Simulation summary

Task: estimate the DFT (r2SCAN) result for rhombohedral Pd2KO3 (R-3m).
Answer: bulk modulus K 70 GPa

Q: What does DFT (r2SCAN) give for tetragonal GaPd6Ge (I-42m)?
A: The bulk modulus K is 168 GPa.

Q: What does DFT (r2SCAN) give for cubic CuNiZrMg (F-43m)?
A: The bulk modulus K is 119 GPa.

Q: What does r²SCAN+U give for orthorhombic FeLiSe4O10 (Pnc2)?
A: The bulk modulus K is 57 GPa.

Q: What does DFT (r2SCAN) give for cubic TiZr3N (Pm-3m)?
A: The bulk modulus K is 140 GPa.

Task: estimate the DFT (r2SCAN) result for orthorhombic ordered Ta0.5Nb0.5Pt (Cmmm).
Answer: bulk modulus K 258 GPa

Q: What does DFT (r2SCAN) give for tetragonal Bi2Ni4Hf3Sb2 (I-42m)?
A: The bulk modulus K is 115 GPa.

Task: estimate the DFT (r2SCAN) result for YZnPO (P4/nmm).
Answer: bulk modulus K 88 GPa

Q: What does r²SCAN+U give for cubic AlMnSr2O6 (Fm-3m)?
A: The bulk modulus K is 180 GPa.

Task: estimate the DFT (r2SCAN) result for monoclinic V2TiSrO8 (C2/m).
Answer: bulk modulus K 62 GPa

Q: What does DFT (r2SCAN) give for tetragonal AgPd2Ti (P4/mmm)?
A: The bulk modulus K is 159 GPa.

Q: What does DFT (r2SCAN) give for trigonal RuHfBaO6 (P312)?
A: The bulk modulus K is 88 GPa.